First-principles data

Calculations on monoclinic Cs3LaCe2Te6 in C2/m, no. 12 with HSE06 yield a calculated E_g of 2.22 eV.

With r2SCAN, we obtain for hexagonal RaCdGe in P6_3/mmc, no. 194 an E_f of -0.48 eV atom⁻¹.

With r2SCAN, we obtain for tetragonal TiPt2Zn in I4/mmm, no. 139 a Ti 3d electron count per atom (filled states) of 2.9, an occupied Ti 3d band center relative to the Fermi level of -2.94 eV, a Pt 5d electron count per atom (filled states) of 9.0, an occupied Pt 5d band center relative to the Fermi level of -4.37 eV, a Zn 3d electron count per atom (filled states) of 10 and an occupied Zn 3d band center relative to the Fermi level of -7.94 eV.

Calculations on monoclinic PbBi2O4 in C2/m, no. 12 with r2SCAN+SOC yield a valence-band spin splitting Δ_v of 0.00 meV, a linear spin-splitting coefficient for holes of 0.00 eV Å, a spin-splitting energy ΔE (CB) of 0.00 meV and a spin-splitting coefficient α_CB of 0.00 eV Å.

Calculations on monoclinic Mg2AgZnGa in P2_1/m, no. 11 with r2SCAN yield an E_f of -0.12 eV atom⁻¹.

With r2SCAN, we obtain for KAlSi3O8 in P-1 a C24 of -26.3 GPa, a C25 of -1.5 GPa, a C26 of -13.5 GPa, a C34 of -22.2 GPa, a C35 of -6.8 GPa and a C36 of 5.4 GPa.

Calculations on trigonal Sr6Pd2Zn in P-31m, no. 162 with r2SCAN yield a distance between the nearest strontium and palladium atoms of 3.04 Å and a distance between the nearest strontium and zinc atoms of 3.24 Å.

Calculations on C7H14ClN10NdO6 in P-1 with HSE06 (remark: 4f levels left out) yield a calculated E_g of 5.33 eV.

With r2SCAN+U, we obtain for monoclinic SrMn(AsO4)2 in C2/m, no. 12 a distance between the nearest arsenic and oxygen atoms of 1.65 Å, a distance between the nearest manganese and oxygen atoms of 1.86 Å and a distance between the nearest strontium and oxygen atoms of 2.57 Å.

With r2SCAN, we obtain for rhombohedral Sc3Ni8Sn in R3m, no. 160 a cell volume per atom of 13.4 Å³/atom.

Calculations on tetragonal La5Ag4Au in P4/mmm, no. 123 with r2SCAN yield a ⟨q_Bader⟩(La) of 1.36 e, a ⟨q_Bader⟩(Ag) of -1.30 e and a ⟨q_Bader⟩(Au) of -1.59 e.

With r2SCAN+rVV10, we obtain for rhombohedral Tl2YGaCl6 in R-3, no. 148 a m_e* (DOS) of 0.80 m_e, an effective density of states in the conduction band at 300 K of 1.8e+19 per cm³, an energy separation between the two lowest conduction bands of 1.05 eV, a m_h* of 1.7 m_e, a m*_DOS,h of 3.9 m_e and a valence-band effective DOS at 300 K of 1.9e+20 per cm³.